[ωB97X-D3(BJ)] gaseous NbCl4(OiPr)⁺, doublet, cation of: tetrachloro(isopropoxo)niobium (remark: the ion is at best metastable): maximum Cl-Nb-O angle = 106 °